formula, system, functional, remark, result
F on O's site in amorphous InGaZnO4 of low density (5.53 g/cm³), "at an O site originally bonded to Zn at 1.82 Å, Ga at 1.90 Å, In at 2.21 Å, In at 2.49 Å", HSE06, a learned potential made the glass; not checked against measurements; one site in one model, "ΔE for filling V_O with ½F2 (q = 0 → +1, E_F = E_CBM, negative if favorable) -3.82 eV; ΔE for filling V_O with ½F2 (q = +2 → +1, E_F = E_CBM, negative if favorable) -4.23 eV"
N on O's site in amorphous In-Ga-Zn oxide (In:Ga:Zn = 1:1:2), "at an O site originally bonded to Ga at 1.79 Å, Ga at 1.85 Å, Zn at 1.94 Å", HSE06 (relaxed in HSE06), "a learned potential made the glass; not checked against measurements, and a related check on crystals missed; one site in one model", "ΔE for filling V_O with ½N2 (q = 0 → -1, E_F = E_CBM, negative if favorable) 0.26 eV"
N on O's site in amorphous In-Ga-Zn oxide (In:Ga:Zn = 1:2:1), "at an O site originally bonded to Zn at 1.87 Å, Zn at 1.91 Å, In at 1.99 Å", HISS, "a learned potential made the glass; not checked against measurements, and a related check on crystals missed; one site in one model", "ΔE for filling V_O with ½N2 (q = 0 → -1, E_F = E_CBM, negative if favorable) -0.05 eV; ΔE for filling V_O with ½N2 (q = +2 → -1, E_F = E_CBM, negative if favorable) -1.81 eV"
substitutional N at the O site in a-InGaZnO with In:Ga:Zn = 2:1:1, "at an O site originally bonded to In at 2.10 Å, In at 2.17 Å, In at 2.19 Å, In at 2.38 Å", DD-PBE0, "a learned potential made the glass; not checked against measurements, and a related check on crystals missed; one site in one model", "ΔE for filling V_O with ½N2 (q = 0 → -1, E_F = E_CBM, negative if favorable) -0.39 eV; ΔE for filling V_O with ½N2 (q = +2 → -1, E_F = E_CBM, negative if favorable) -1.86 eV"
F on O's site in amorphous Ga-Zn oxide (Ga:Zn = 1:5), "at an O site originally bonded to Ga at 1.82 Å, Zn at 1.96 Å, Zn at 2.02 Å, Zn at 2.38 Å", DD-PBE0, a learned potential made the glass; not checked against measurements; one site in one model, "ΔE for filling V_O with ½F2 (q = 0 → +1, E_F = E_CBM, negative if favorable) -3.37 eV; ΔE for filling V_O with ½F2 (q = +2 → +1, E_F = E_CBM, negative if favorable) -5.77 eV"
"F-doped amorphous In-Ga-O (one F_O, In:Ga = 1:1)", "at an O site originally bonded to Ga at 1.83 Å, In at 2.09 Å, In at 2.10 Å", HISS, a learned potential made the glass; not checked against measurements; one site in one model, "ΔE for filling V_O with ½F2 (q = 0 → +1, E_F = E_CBM, negative if favorable) -4.57 eV; ΔE for filling V_O with ½F2 (q = +2 → +1, E_F = E_CBM, negative if favorable) -4.62 eV"
F on O's site in amorphous In-Ga-Zn oxide (In:Ga:Zn = 4:1:1), "at an O site originally bonded to Ga at 1.85 Å, Ga at 1.87 Å, In at 2.13 Å", r2SCAN, a learned potential made the glass; not checked against measurements; one site in one model, "ΔE for filling V_O with ½F2 (q = 0 → +1, E_F = E_CBM, negative if favorable) -4.92 eV; ΔE for filling V_O with ½F2 (q = +2 → +1, E_F = E_CBM, negative if favorable) -3.83 eV"
substitutional Cl at the O site in a-InGaZnO with In:Ga:Zn = 3:2:1, "at an O site originally bonded to Ga at 1.89 Å, Zn at 1.94 Å, In at 2.18 Å, In at 2.49 Å", r2SCAN, a learned potential made the glass; not checked against measurements; one site in one model, "ΔE for filling V_O with ½Cl2 (q = 0 → +1, E_F = E_CBM, negative if favorable) -2.32 eV; ΔE for filling V_O with ½Cl2 (q = +2 → +1, E_F = E_CBM, negative if favorable) -1.99 eV"
substitutional F at the O site in a-InGaZnO with In:Ga:Zn = 5:1:6, "at an O site originally bonded to Zn at 1.90 Å, Zn at 1.93 Å, In at 2.09 Å", HISS, a learned potential made the glass; not checked against measurements; one site in one model; includes a lasting rearrangement of the glass, "ΔE for filling V_O with ½F2 (q = 0 → +1, E_F = E_CBM, negative if favorable) -4.72 eV; ΔE for filling V_O with ½F2 (q = +2 → +1, E_F = E_CBM, negative if favorable) -5.00 eV"
"F-doped amorphous Ga-Zn-O (one F_O, Ga:Zn = 1:1)", "at an O site originally bonded to Ga at 1.92 Å, Ga at 1.96 Å, Zn at 2.00 Å, Zn at 2.21 Å", HISS, a learned potential made the glass; not checked against measurements; one site in one model, "ΔE for filling V_O with ½F2 (q = 0 → +1, E_F = E_CBM, negative if favorable) -4.58 eV; ΔE for filling V_O with ½F2 (q = +2 → +1, E_F = E_CBM, negative if favorable) -6.12 eV"
F on O's site in amorphous In-Ga-Zn oxide (In:Ga:Zn = 3:1:2), "at an O site originally bonded to Ga at 1.90 Å, In at 2.04 Å, In at 2.20 Å", r2SCAN, a learned potential made the glass; not checked against measurements; one site in one model, "ΔE for filling V_O with ½F2 (q = 0 → +1, E_F = E_CBM, negative if favorable) -4.93 eV; ΔE for filling V_O with ½F2 (q = +2 → +1, E_F = E_CBM, negative if favorable) -4.05 eV"
"Cl-doped amorphous In-Zn-O (one Cl_O, In:Zn = 5:1)", mean over sites, HSE06 (relaxed in HSE06), a learned potential made the glass; not checked against measurements; the sites that gave a value needn't be typical, "ΔE for filling V_O with ½Cl2 (q = +2 → +1, E_F = E_CBM, negative if favorable) -1.41 eV; ΔE for filling V_O with ½Cl2 (q = 0 → +1, E_F = E_CBM, negative if favorable) -2.65 eV"
"N-doped amorphous Ga-Zn-O (one N_O, Ga:Zn = 5:1)", "at an O site originally bonded to Ga at 1.81 Å, Ga at 1.87 Å, Ga at 1.96 Å", HISS, "a learned potential made the glass; not checked against measurements, and a related check on crystals missed; one site in one model", "ΔE for filling V_O with ½N2 (q = 0 → -1, E_F = E_CBM, negative if favorable) -0.87 eV; ΔE for filling V_O with ½N2 (q = +2 → -1, E_F = E_CBM, negative if favorable) -3.38 eV"
single F-for-O substitution in amorphous-phase In2O3, mean over sites, r2SCAN, a learned potential made the glass; not checked against measurements; the sites that gave a value needn't be typical, "ΔE for filling V_O with ½F2 (q = 0 → +1, E_F = E_CBM, negative if favorable) -5.14 eV; ΔE for filling V_O with ½F2 (q = +2 → +1, E_F = E_CBM, negative if favorable) -4.00 eV"
"N-doped amorphous In-Ga-O (one N_O, In:Ga = 1:2)", "at an O site originally bonded to Ga at 1.81 Å, Ga at 1.86 Å, In at 2.06 Å", r2SCAN, "a learned potential made the glass; not checked against measurements, and a related check on crystals missed; one site in one model", "ΔE for filling V_O with ½N2 (q = 0 → -1, E_F = E_CBM, negative if favorable) 0.52 eV; ΔE for filling V_O with ½N2 (q = +2 → -1, E_F = E_CBM, negative if favorable) -0.07 eV"
F on O's site in amorphous In-Ga-Zn oxide (In:Ga:Zn = 4:2:3), "at an O site originally bonded to In at 2.09 Å, In at 2.19 Å, In at 2.24 Å, In at 2.28 Å", HSE06, a learned potential made the glass; not checked against measurements; one site in one model, "ΔE for filling V_O with ½F2 (q = +2 → +1, E_F = E_CBM, negative if favorable) -4.13 eV"